At the rev-vdW-DF2 level, NH3 on Ru(10-15) with 1.2 DMBD nm⁻² preadsorbed (1.69 nm² cell, dmbd: 2,3-dimethylbutadiene) shows a net Bader charge of the adsorbate of 0.11 e, an adsorption-induced work function change of -0.33 eV and an ω_max of the adsorbate (harmonic) of 3437 1/cm.

At the transition-state theory on rev-vdW-DF2//r2SCAN+rVV10 level, the reaction O-Sb(OEt)2* + H2S → O-Sb(OEt)(SH)* + EtOH (co-reactant's ligand exchange; following O-H* + Sb(OEt)3 → O-Sb(OEt)2* + EtOH; the grafted Sb is bonded to one O of the surface) on OH-terminated α-cristobalite SiO2(101), 4.9 single SiOH/nm² (in-plane supercell area 1.63 nm²) (remark: r2SCAN+rVV10 missed its lab check on barriers) shows a log10(k/s⁻¹) from the adsorbed state at 300 °C of 7.9 and a log10(k/s⁻¹) from the adsorbed state at 400 °C of 8.4.

According to r2SCAN+rVV10, Bi5 cluster on freestanding monolayer MoS2 with one in 16 top S atoms missing (lowest-energy 3D or upright configuration) has a minimum Bi–Bi distance within the cluster of 2.96 angstrom, a distance to the nearest surface Mo atom of 2.88 angstrom, a Q_Bader of the cluster of 0.62 e, a net Hirshfeld spin moment of the cluster of 0.4 Bohr magnetons and a binding energy of the cluster to the surface, relative to the free cluster in the same frozen geometry (positive if bound) of 3.60 eV.

According to HSE06 hybrid DFT, the C vacancy near the interface of an Al2O3 layer on 4H-SiC(0001) (interface 1: Al2O3 on Si-face 4H-SiC(0001), depth in SiC: 1.4 Å, nearest neighbors of site: 4 Si) (remark: one site in one model; the defect moves or rebonds away from this site; this method missed its lab check) has a U_eff (q = +1) of -0.32 eV and a U_eff (q = 0) of 1.32 eV.

According to RPBE, an unsaturated bond on a Ge atom bonded to three other Ge atoms, close to the interface of GeO2 on Ge(001) (1.5 Å into the Ge from interface 2, total charge 0, reaction: Ge• + NH3 → Ge-NH2 + H) (remark: one path at one site in one model; the bonds that change differ from those named; the released atom ends up bonded, not free; not checked against measurements) has a saddle-point energy relative to the neutral dangling bond and NH3 at infinite separation of 2.28 eV.

At the r2SCAN ΔSCF level, an In atom (with a share of the trapped electrons; neighbours O at 2.08, 2.09 and 2.15 Å; nearest metal In at 2.66 Å; 3.97 Å from the defect) at interstitial H (charge -1; as a hydroxyl; nearest metals Zn at 2.4 Å, Zn at 2.5 Å, In at 2.9 Å, Zn at 3.0 Å and In at 3.1 Å) in amorphous oxide of In and Zn in the atomic ratio 1:2 (remark: not checked against measurements; a learned potential made the glass; it may ionize in a larger cell; metals trap two of the electrons, and in HSE06 such forms are almost never as stable as charge +1; includes a lasting rearrangement of the glass; without the cell's charged background, about 0.2 eV higher per unit of positive charge) shows an In 3d core-level binding energy shift relative to the In average in the defect-free film of -0.14 eV.

At the r2SCAN meta-GGA level, a •N≡Al2Ga dangling bond with an added F, near the interface of Si3N4 on polar-face Al0.25Ga0.75N (distance from interface 2 1.0 Å, within Al0.25Ga0.75N, (000-1) N-face in contact with Si3N4) (remark: one site in one model; shallow levels aren't counted; a lower structure may be missing; the passivant doesn't stay bonded at the defect; the defect moves or rebonds away from this site; a nearby site is lower; a lower state of another sort isn't counted; its depth differs with its charge) shows a charge state with minimum formation energy at the Al0.25Ga0.75N VBM of 0.00 e and a thermodynamically stable charge state at E_F = E_CBM in Al0.25Ga0.75N of -2 e.

According to HSE06 hybrid DFT, Bi on Si's site next to a vacancy of Si in diamond cubic Si (space group Fd-3m) (in its lowest form at each charge) (remark: the spin is unsure) has a CTL (+1/0) referenced to the valence band edge, cell volume changed hydrostatically by -1.5% of 0.190 eV, a CTL (+1/0) referenced to the valence band edge, cell volume changed hydrostatically by +1.5% of 0.201 eV, a thermodynamic transition level +1/0 above the valence band edge for +2% biaxial strain on (001), in the most stable defect orientation of 0.017 eV, a Fermi level above E_V at which the stable charge state changes between +1 and 0, for the lowest-energy defect orientation at -1% strain under uniaxial stress along [110] of 0.177 eV and a Fermi level above E_V at which the stable charge state changes between +1 and 0, for the lowest-energy defect orientation at +1% strain under uniaxial stress along [110] of 0.181 eV.

At the LAK with a full core hole on r2SCAN geometries level, an O atom (of a hydroxyl; neighbours Ga at 1.96 Å (which has 5 O), Zn at 2.00 Å (4 O); H at 0.976 Å; 0.98 Å from the defect) at interstitial H (charge +1; as a hydroxyl; nearest metals Ga at 2.4 Å, Zn at 2.6 Å, Zn at 2.6 Å, Ga at 2.8 Å and Zn at 3.1 Å) in amorphous In-Ga-Zn-O (In:Ga:Zn = 1:3:6) (remark: such values missed their lab check; a learned potential made the glass) shows an O K-edge onset energy relative to that of the same atom in the defect-free cell of 2.04 eV and a ΔE_centroid (O K-edge XAS, relative to the same atom without the defect) of 1.07 eV.

According to r2SCAN meta-GGA, an In atom (bonded to 5 O; 2.75 Å from the defect) at interstitial H (charge +1; as a hydroxyl; nearest metals In at 2.6 Å, In at 2.8 Å, In at 2.9 Å, In at 2.9 Å and In at 3.1 Å) in amorphous In-Zn oxide (In:Zn = 5:1) (remark: not checked against measurements; a learned potential made the glass; without the cell's charged background, about 0.2 eV higher per unit of positive charge; with the core hole its sign may differ) has a ΔE_B(In 1s, initial state) with respect to the pristine-film In average of 0.33 eV and an initial-state In 1s core-level binding energy shift relative to the same atom in the defect-free structure of 0.28 eV.

According to rev-vdW-DF2, Ni(iPr-amd)2 adsorbed on Ni/Si-terminated NiSi(111) precovered with 3.9 Cl per nm² (1.54 nm² cell, iPr-amd: N,N'-diisopropylacetamidinate) (remark: the surface itself rearranges; the layer rearranges into a higher form than its reference, and a lower one may exist; an adsorbed state may be short-lived; the search may have missed a lower arrangement of the layer) has a net Bader charge of the adsorbate of -1.15 e, an adsorption-induced work function change of -1.44 eV and an ω_max of the adsorbate (harmonic) of 3098 1/cm.

At the r2SCAN meta-GGA level, a complex of boron incorporated on the aluminum sublattice and scandium incorporated on the aluminum sublattice in wurtzite AlN (space group P63mc, No. 186) (lowest-energy configuration for each charge state) (remark: not checked against measurements) shows a trace of the relaxation volume tensor for q = -1, E_F at the VBM of -1.2 Å^3, an Ω_rel for q = -1 with E_F at the conduction-band minimum of -8.0 Å^3, a formation energy shift per percent of tensile biaxial (001) strain, q = -1, at E_F = E_V of -149 meV/%, a strain derivative of the defect formation energy for uniaxial stress along [100] (tensile strain positive), charge state -1, E_F at the VBM, minimum over defect orientations of -81 meV/% and an upper limit over orientations of the formation energy vs. tensile strain slope, uniaxial stress along [100], charge -1, Fermi energy at the valence band edge of -36 meV/%.

At the PBEsol ΔSCF on r2SCAN+rVV10 geometries level, a C atom (in C4H12NSi; bonded to 3 H and N; one of 2 alike) of reacted SiMe3(NMe2) (split into C4H12NSi (on C and Si) and CH3 (on Si)) on non-passivated (11-20) surface of 4H-SiC (adsorbed at an areal density of 0.93/nm²) (remark: not checked against measurements; other products may be lower) shows a C 1s binding energy shift vs. C bound to 3 H and N in gas-phase DMATMS of -0.03 eV.

According to harmonic transition-state theory on RPBE//rev-vdW-DF2, HCN(ads) → CN(ads) + H(ads) on Ir(111) with a preadsorbed CN density of 6.8 nm⁻² (slab cell with a surface area of 1.03 nm²) (remark: the layer rearranges into a higher form than its reference, and a lower one may exist; the barrier may be too high, as the path starts above the reactants' lowest state; the search may have missed a lower arrangement of the layer) has a lg(k_rev/s⁻¹) at 300 °C, site-normalised, unit coverages of 10.1.

At the r2SCAN meta-GGA level, an In atom (bonded to 5 O; 3.21 Å from the defect) at interstitial H (charge -1; as a hydroxyl; nearest metals Ga at 2.3 Å, Ga at 2.3 Å, Ga at 2.7 Å, In at 2.8 Å and In at 2.9 Å) in amorphous In-Ga-Zn-O (In:Ga:Zn = 2:3:1) (remark: not checked against measurements; a learned potential made the glass; metals trap two of the electrons, and in HSE06 such forms are almost never as stable as charge +1; without the cell's charged background, about 0.2 eV higher per unit of positive charge; with the core hole its sign may differ) shows a ΔE_B(In 1s, initial state) with respect to the pristine-film In average of 0.31 eV and an initial-state In 1s core-level binding energy shift relative to the same atom in the defect-free structure of 0.12 eV.

At the RPBE//r2SCAN+rVV10 level, the reaction PdI* + Cl* + HI(g) → PdI2* + HCl(g) at a top Pd atom (originally bonded to 4 Cl) on alpha-PdCl2(110) (1.55 nm² slab cell) (remark: not checked against measurements) shows a ΔE of ligand uptake of -0.67 eV.

At the r2SCAN meta-GGA level, grain-boundary Ge in fcc Rh, S11 (113)[1-10] symmetric tilt boundary (1 solute atom per 0.84 nm²) (remark: only its sign was checked against measurements) shows a Rice-Wang strengthening energy per solute atom (positive = strengthening, negative = embrittling), solute in its most stable site on either fracture surface of -1.09 eV and a ΔW_sep per unit area with the solute on its preferred fracture surface, at the most stable site of -0.21 J m-2.

According to RPBE-D3//r2SCAN+rVV10, XeF2 adsorbed on amorphous HfO2 (F: 6.7 nm⁻²) (coverage 0.84 per nm², reacted: split into Xe (unbound) and 2 × F (on Hf), 2 Xe-F bonds opened) (remark: not checked against measurements; one small patch, and a learned potential made the glass; the surface is metastable, as it has a lower form; other products may be lower) has a reactive adsorption energy E_ads vs. gas-phase adsorbate (more negative = stronger binding) of -1.97 eV.

According to r2SCAN+rVV10, the reaction O-AlMeCl* + N2O → O-AlCl(OMe)* + N2 (oxidant's insertion; following O-H* + AlMe2Cl → O-AlMeCl* + CH4; the grafted Al is bonded to one O and two OH of the surface) on hydroxylated α-Al2O3(0001), with 15.3 bridging OH per nm² (A_cell = 1.37 nm²) has a Hirshfeld net atomic charge of the reacting carbon in the activated complex of -0.18 e, a Hirshfeld net atomic charge of the reacting nitrogen in the activated complex of 0.13 e, a Hirshfeld net atomic charge of the reacting oxygen in the activated complex of -0.14 e, a highest occupied orbital energy E_HOMO of the reacted slab (vacuum level at zero, any gaseous product desorbed) of -6.31 eV and an E_LUMO − E_vac of the slab after reaction, with any gaseous byproduct removed of -1.14 eV.

According to HSE06 on r2SCAN geometries, an O atom (bonded to 2 In and 2 Zn; to 2 In and 1 Zn without the defect; 2.41 Å from the defect) at interstitial H (charge -1; as H on metal; nearest metals Ga at 1.7 Å, Zn at 2.2 Å, In at 2.2 Å, Zn at 2.8 Å and In at 3.1 Å) in amorphous In-Ga-Zn-O (In:Ga:Zn = 1:1:2) (remark: such values missed their lab check; a learned potential made the glass; usually not the lowest form at this charge) has a ¹⁷O QCC (C_Q) of 3.79 MHz.

According to HSE06 ΔSCF on r2SCAN geometries, a complex of calcium incorporated on the gallium sublattice and a lithium interstitial defect in alpha-GaN (charge 0, atom: Li with 3 N at 1.85 to 1.94 Å and 6 Ga at 2.26 to 2.44 Å, part of the defect) (remark: such values missed their lab check, which had only other elements) has a ΔE_B(Li 1s) relative to Li_Ga (q = -2) of 3.08 eV.

At the r2SCAN+rVV10//rev-vdW-DF2 level, Al(C2H5)3* → Al(C2H5)2* + C2H5* on N(CH3)2-precovered (3.4 nm⁻²) Al/Sc-terminated Al3Sc(111) (slab cell with a surface area of 1.16 nm²) (remark: the same calculation in rev-vdW-DF2 missed its lab check on clean surfaces' barriers; the layer rearranges into a higher form than its reference, and a lower one may exist) shows a reaction barrier measured from the adsorbed reactant of 0.68 eV.

According to HISS, an O vacancy with added H near the HfO2/Si(001) interface (depth 2.7 Å into a-HfO2 above interface 1, the upper Si(001) face) (remark: one site in one model; the passivant doesn't stay bonded at the defect; a nearby site is lower; a lower state of another sort isn't counted; includes a wider rearrangement of the stack; its depth differs with its charge; the same calculation in HSE06 missed its lab check) has an energy of the +3/+1 charge transition level above the valence-band maximum of silicon of 0.63 eV.

According to rev-vdW-DF2, a single niobium adatom on the (111) surface of TiN with a full monolayer of oxygen where the next nitrogen layer would be (remark: the same calculation in r2SCAN+rVV10 missed its lab check on metal adatoms; an idealized termination) has an adsorption energy relative to the free atom (negative = bound) of -5.833 eV.

At the HISS level, a nitrogen interstitial defect in bixbyite In2O3 (space group Ia-3, No. 206) (total magnetic moment 0 μB for q = +3 and 1 μB for q = +2) (remark: one vibration describes it poorly; such values missed their lab check) shows a S (q = +3, from the q = +2 geometry) of 50, an effective vibrational energy ħΩ of the charge +3 state along the +3/+2 configuration coordinate of 28 meV, a S (q = +2, from the q = +3 geometry) of 36 and an effective vibrational energy ħΩ of the charge +2 state along the +3/+2 configuration coordinate of 43 meV.

According to r2SCAN meta-GGA, V migration by the interstitial mechanism in NbC (space group Fm-3m) has a Bader atomic charge of vanadium in the transition-state configuration of 1.00 e, a local magnetic moment on V in the transition state of 0 Bohr magnetons, a saddle-point relaxation volume of 19.2 Å^3, a shortest V-C interatomic distance at the saddle point of 1.88 angstrom and a shortest V-Nb interatomic distance at the saddle point of 2.05 angstrom.

At the HSE06 hybrid DFT level, N on O's site next to Na on Mg's site in MgO (space group Fm-3m) (charge +3, spin 1/2, about C1 symmetry, nucleus: O with 6 Mg at 1.88 to 2.21 Å, 3.13 Å from the atom with the most spin) shows a smallest-magnitude principal value of the ¹⁷O hyperfine tensor of 0.05 MHz, a principal component of A(¹⁷O) with the second-largest magnitude of -0.18 MHz, a ¹⁷O A-tensor eigenvalue of largest magnitude of -3.17 MHz and a core spin-polarisation contribution to A_iso(¹⁷O) of 0.59 MHz.

According to rev-vdW-DF2, an ordered monolayer of the phosphonic acid C18H39O3P (R-PO(OH)2 → RPO3H* + ½ H2, R = octadecyl) on unpassivated (001) face of β-Mo2N (grafting density 3.69 molecules/nm², 2 per simulation cell) (remark: not checked against measurements; r2SCAN+rVV10's magnetism here may be an artefact; the uncoated surface has a lower, rebuilt form; protons moved, so the layer isn't quite the equation's product) has a reaction energy per molecule relative to the uncoated surface and gas-phase molecules (negative = favorable) of -4.58 eV and a monolayer formation energy per unit area from the uncoated surface and the gas (negative if favourable) of -16.9 eV/nm².

According to r2SCAN meta-GGA, a Ga atom (neighbours O at 1.82, 1.84 and 1.87 Å; nearest metal Ga at 2.54 Å; 1.95 Å from the defect) with the most spin in its sphere at an O vacancy holding one H (charge 0; as H on metal; the missing O was bonded to 3 Ga; nearest metals Ga at 1.6 Å, Ga at 2.0 Å, Ga at 2.1 Å, Zn at 3.2 Å and Zn at 3.3 Å) in amorphous oxide of Ga and Zn in the atomic ratio 1:1 (remark: a learned potential made the glass; it may ionize in a larger cell; this form is never the stable one in HSE06) has a s-orbital spin population in the atom's PAW sphere of 0.085 electrons, a p-projected spin density integrated over the atomic PAW sphere of 0.096 electrons and a spin-up minus spin-down d occupation in the atom's PAW sphere of 0.013 electrons.

At the harmonic transition-state theory on optB88-vdW//rev-vdW-DF2 level, the reaction RhCl3* → RhCl2* + Cl* on Si-terminated MnP-type RhSi(011) (axes b < a < c) precovered with 7.6 Cl per nm² (1.58 nm² cell) (remark: the same calculation in rev-vdW-DF2 missed its lab check on clean surfaces' barriers; the layer rearranges into a higher form than its reference, and a lower one may exist; an adsorbed state may be short-lived; may be too fast, as any rise to the separated fragments isn't counted) shows a log10(k_f/s⁻¹) at 200 °C of 10.8, a log10(k_f/s⁻¹) at 300 °C of 11.1 and a log10(k_f/s⁻¹) at 400 °C of 11.4.

At the r2SCAN meta-GGA level, interstitial H next to interstitial O in cubic Y2O3 (space group Ia-3) (charge +1, C1 symmetry, local vibrational mode: the 3rd highest of 4, mainly a stretch of O-O) (remark: its lab check passed, but had no case like this; the structure may be metastable in r2SCAN) shows a harmonic wavenumber shift Δν on substituting ¹⁸O for ¹⁶O at the defect's oxygen site of -21.4 1/cm and a harmonic ¹⁶O → ¹⁸O isotope shift for an O atom 1.48 Å from the defect O atom of -29.1 1/cm.

According to HISS + one-dimensional multiphonon theory with HSE06 coupling, phosphorus incorporated on the oxygen sublattice in rutile SnO2 (space group P42/mnm, No. 136) (total magnetic moment 1 μB for q = +4 and 0 μB for q = +3) (remark: it has rearranged away from the named sites; one charge is never the lowest (negative U); the same atoms are lower as another defect; an unsure charge correction; from an extrapolated curve; near or past the s-wave limit, so it only shows fast capture; such values missed their lab check badly, and real capture can be far faster) has an electron capture cross section by direct multiphonon emission at 300 K for the defect in charge state +4 of 3.6e-12 cm².